Calculated properties

At the RPBE//r²SCAN+rVV10 level, the reaction H(g) + H* → H2(g) (abstraction by a radical) at a surface Si atom on H-terminated Si(001)-(2×1) with a subsurface P neighbour (one atom, just below the reaction site) (periodic surface cell, 2.36 nm²) (remark: r2SCAN+rVV10 missed its lab check on barriers; no saddle was found) shows an overall barrier height, largest energy difference between any state and a later, higher one, counting desorption of 0.01 eV.

According to harmonic transition-state theory on rev-vdW-DF2, loss of one H atom from adsorbed Si2H6 to the surface, forming SiH3SiH2* and H*, on Si-terminated Mo3Si(110) (remark: this method missed its lab check on barriers; an adsorbate has partly split; the barrier may be too low, as DFT didn't follow the whole path) has a log10 of the forward rate constant in s⁻¹ at 200 °C of 11.1, a log10 of the forward rate constant in s⁻¹ at 300 °C of 11.6, a log10 of the forward rate constant in s⁻¹ at 400 °C of 12.0 and a lg(k_rev/s⁻¹) at 300 °C, site-normalised, unit coverages of 8.3.

According to r²SCAN+rVV10, MoO2Cl2 adsorbed on a full inhibitor layer of butyl(dimethylamino)dimethylsilane (bound by SiMe2(nBu)(NMe2) + H* → SiC6H15* + C2H7N; 2.7 per nm²) on amorphous Al2O3 with 7.2 OH per nm² (1.11 nm² cell) (remark: not checked against measurements; one patch of a glass that a learned potential made; the slab has a lower form) has a molecular adsorption energy, E(surface + molecule) − E(surface) − E(molecule) of -0.47 eV.

According to PBE0-D3(BJ)/SMD//B3LYP-D4, the Ge(SiH3)(OH)2-SiH3 + CH3C(O)OOH reaction in water (Ge-Si bond oxidation, cluster model of SiGe) (3 extra explicit H2O, [etchant] = 1 M, multistep oxidation pathway) (remark: this method missed its lab check; ωB97M-V's barriers for Ge and SiGe are far above those from measured etch rates) has an effective activation Gibbs energy at 25 °C (maximum rise above the lowest preceding minimum, reactants included) of 73.5 kJ/mol and a log10 of the Eyring rate constant per bond (s⁻¹) at 25 °C and 1 M etchant of -0.1.

According to rev-vdW-DF2 on r²SCAN+rVV10 geometries, one Ne atom in amorphous SiOCN with 11% H (modelled as Si40O40N18C10H14) (at one cell's bottleneck, in a ring of 11 Si, 2 C, 2 N and 7 O atoms, centred 2.25 Å from the nearest atom of the undisturbed glass, closest contact Ne to H 2.30 Å) (remark: not checked against measurements; the glass is a bond-switching model; the top is approximate, as no saddle converged) has a permeation energy barrier ΔE_perm (top of the easiest pathway through the glass, with the free gas as zero) of 0.06 eV and an energy barrier for diffusion along the easiest path through the glass (highest point minus lowest-energy site) of 0.17 eV.

According to r²SCAN, a fluorine–hydrogen defect pair (F_i–H_i) in baddeleyite-type HfO2 (charge +1, C1 symmetry, local vibrational mode: the highest of 3, mainly a stretch of O-H) has a fraction of the mode's kinetic energy localized on the defect's H atom of 0.94 and a fraction of the mode's kinetic energy on one O atom 0.97 Å from the defect H atom of 0.06.

At the RPBE level, interstitial carbon in Al2La in Fd-3m, no. 227 (remark: not checked against measurements) shows a defect formation energy relative to the lowest-energy C site at the Al-rich limit where a native defect becomes spontaneous of 0.34 eV, a defect formation energy relative to the lowest-energy C site at the La-rich limit where a native defect becomes spontaneous of 0.00 eV and an E_f − E_f,min for C sites at mid-range chemical potentials of 0.00 eV.

At the rev-vdW-DF2//r²SCAN+rVV10 level, AlCl3 adsorbate on Si(111) with a complete Si–Cl termination layer (not dissociated, surface concentration 0.87E14 cm-2) (remark: not checked against measurements) shows an adsorption energy with respect to 1/2 Al2Cl6(g) of 0.31 eV.

At the r²SCAN+rVV10//rev-vdW-DF2 level, the molybdenum (111) surface with adsorbed BH (cell cross-section 1.2 nm^2) (remark: at best metastable in rev-vdW-DF2; a forced packing, past saturation) shows an integral formation energy per adsorbate at 23.3 nm⁻², BH3(g)/H2(g) references of -1.42 eV.

At the ωB97M-V//ωB97X-D3(BJ) level, gaseous Ti(SiMe3)Cl3 (name: trichloro(trimethylsilyl)titanium) (remark: not checked against measurements) shows a VIE of 8.72 eV, an ionization energy (adiabatic, cation rearranged) of 6.75 eV, a vertical electron affinity of 1.77 eV, an adiabatic EA of 2.40 eV and a vertical detachment energy of the anion of 2.85 eV.

According to r²SCAN, an O atom (bonded to 2 Ga and 1 Zn; 2.69 Å from the defect) at interstitial H (charge -1; as H on metal; nearest metals Ga at 1.6 Å, Zn at 2.0 Å, Ga at 2.8 Å, In at 3.0 Å and Ga at 3.3 Å) in glassy InGaZnO4 (remark: such values missed their lab check; a learned potential made the glass; usually not the lowest form at this charge; includes a lasting rearrangement of the glass) has a ¹⁷O C_Q of 5.35 MHz and an asymmetry parameter of the nuclear quadrupole interaction of 0.26.

According to PBEsol ΔSCF on r²SCAN geometries, an O atom (bonded to 3 Hf at 2.06 to 2.10 Å; 3.5 Å into the monoclinic HfO2(010) from the electrode's outer plane) in a stack of monoclinic HfO2(010) between Mo(110) electrodes (remark: atoms' shifts narrowly missed their lab check; one small model of the interface; the shift's zero is unsure by a few tenths of an eV) has a ΔBE(O 1s) vs. the mean in monoclinic HfO2(010) at 3–5.5 Å from the metal of -0.14 eV, an initial-state contribution to the O 1s core-level shift relative to the mean line position 3 to 5.5 Å from the metal in monoclinic HfO2(010) of -0.01 eV and an O 1s final-state shift in BE vs. the average 3–5.5 Å from the metal in m-HfO2(010) of -0.13 eV.

At the r²SCAN+rVV10 with HSE06 band edges level, chromium on the tungsten site in 2H-WSe2 (Δμi = 0 for all elements, relative to the elemental phases) (remark: a lower state may be missing; not checked against measurements) shows a defect formation enthalpy with the Fermi energy at midgap of 0.69 eV and a most stable charge state with the Fermi level at midgap of 0.00 e.

At the PBE0-D3(BJ)//ωB97X-D3(BJ) level, the product complex of the gas-phase reaction Ru(C6H6)(chd) + Si(O)(OSiH3)3 → Ru(cyclo[CH2CHCHCHCHCH])(C6H6) + Si(OH)(OSiH3)3 (doublet; second reactant: a molecular model of a non-bridging oxygen, which is an Si-O radical; surface modeled: silica; chd: 1,3-cyclohexadiene) (remark: not checked against measurements) shows an enthalpy minus the summed enthalpies of the isolated reactants, all at 298 K of -193.0 kJ/mol.

At the RPA@PBEsol//r²SCAN+rVV10 level, the reaction NH2(surface) + HCl(g) → Cl(surface) + NH3(g) on AlN(10-10), with one NH2 on each top Al and one H on each top N, after replacing 6.5 NH2 per nm² by Cl (0.93 nm^2 surface supercell) (remark: not checked against measurements) shows an average reaction energy from zero to this coverage of -0.81 eV.

According to HSE06, a carbon–vacancy defect pair (C_Si–V_Si) in zinc-blende Si0.5Ge0.5 in F-43m, no. 216 (an ordered alloy, charge +1, spin 1/2, about Cs symmetry, nucleus: Ge with 1 C at 2.08 Å and 3 Si at 2.44 Å, 3.41 Å from the atom with the most spin) (remark: sensitive to the k-mesh) has a local spin population from Voronoi analysis of 0.020 electrons, an atomic s spin population ρs (PAW sphere) of 0.003 electrons, a p contribution to the site's PAW-sphere spin magnetisation of 0.010 electrons and a d-orbital spin population in the atom's PAW sphere of 0.002 electrons.

According to rev-vdW-DF2, the reaction Ru(chd)(CO)2* → Ru(chd)(CO)* + CO* on Ru(10-15) (chd: 1,3-cyclohexadiene) has a Ru-C bond length in the transition state (breaking bond) of 2.18 Å, a transition-state imaginary-mode wavenumber with immobile slab atoms, sign dropped of 52 cm-1, a q_Bader(ads) at the TS of -0.75 e and a ZPE(TS) − ZPE(reactant state) of -0.02 eV.

According to transition-state theory on r²SCAN+rVV10, the reaction O-[C5H13O2Si]* + MoF6 → O-MoF5* + [C5H13O2Si]F at a full inhibitor layer of trimethoxy(propyl)silane (bound by Si(nPr)(OMe)3 + H* → SiC5H13O2* + CH4O; 2.8 per nm²) on amorphous SiO2 with 4.1 OH per nm² (1.45 nm² cell, gas at 10 Pa) (remark: not checked against measurements; an unconfirmed saddle; one patch of a glass that a learned potential made; the slab has a lower form; with estimated vibrations) has an Arrhenius activation energy for reaction from the adsorbed state (400 °C) of 1.33 eV, a log10 of the frequency factor for reaction of the adsorbed molecule in s⁻¹ at 400 °C of 12.4, a log10 of the rate constant from the adsorbed state in s⁻¹ at 400 °C of 2.4, a log10 of the backward rate constant (s⁻¹) at 400 °C of 4.9 and a log10 of the reactive sticking probability at 400 °C of -11.6.

According to RPBE + transition-state theory with r²SCAN vibrations, V_La at the Si-terminated (112) surface of ThSi2-type LaSi2 (unreconstructed surface, lowest-energy termination) (remark: the same calculation in r2SCAN missed its lab check on pure metals' adatoms; a lower path may exist; this ideal face wouldn't be stable in equilibrium) has a base-10 logarithm of the defect diffusion coefficient (cm²/s) across [-110] at 300 °C of -17.0, a log10 [δ_sD_s (cm³/s)] across [-110], 100 °C, stoichiometric compound of -38.2, a log10 [δ_sD_s (cm³/s)] across [-110], 300 °C, stoichiometric compound of -28.3 and a log10 [δ_sD_s (cm³/s)] across [-110], 400 °C, stoichiometric compound of -25.5.

At the harmonic transition-state theory on optB88-vdW//rev-vdW-DF2 level, WOI4* → WOI3* + I* on the Si-terminated tetragonal WSi2(112) surface (remark: the same calculation in rev-vdW-DF2 missed its lab check on barriers; the surface itself rearranges) shows a log10 of the forward rate constant in s⁻¹ at 200 °C of 11.0, a log10 of the forward rate constant in s⁻¹ at 300 °C of 11.2, a log10 of the forward rate constant in s⁻¹ at 400 °C of 11.4, a lg(k_rev/s⁻¹) at 300 °C, site-normalised, unit coverages of 2.6 and a log10 of the reactive sticking probability at 300 °C of 0.0.

At the r²SCAN+rVV10 on r²SCAN geometries level, amorphous HfO2 with one added Ru atom (EF at midgap) (remark: not checked against measurements; a learned potential made the glass) shows a minimum-energy charge state q of 2 e.

According to PBE0-D3(BJ)/SMD//B3LYP-D4 with no outer waters and a literature proton hydration energy, the aqueous equilibrium [TiCl(OH)(H2O)4]²⁺ ⇌ [TiOCl(H2O)4]⁺ + H⁺ (remark: the same calculation in ωB97M-V/SMD missed its lab check; the method's mean absolute error on like measurements is 4.1 log units) has a pKa value at 25 °C of -9.1.

According to GGA-PBEsol, Li2AgIn in F-43m, no. 216 (remark: not checked against measurements) has a combined area of the spin-up and spin-down Fermi surfaces of 31.9 Å⁻², an average Fermi velocity of 10.9 ×10⁵ m/s and a density of states at the Fermi level of 0.320 states/(eV atom).

At the HSE06 on r²SCAN geometries level, a Zn atom (bonded to 4 O; 2.65 Å from the defect) at interstitial H (charge -1; as H on metal; nearest metals Zn at 1.7 Å, Zn at 1.7 Å, Zn at 2.6 Å, Zn at 2.6 Å and Zn at 2.7 Å) in amorphous indium zinc oxide with an atomic In:Zn ratio of 1:3 (remark: such values missed their lab check; a learned potential made the glass; usually not the lowest form at this charge) shows a QCC C_Q for Zn-67 of 28.2 MHz.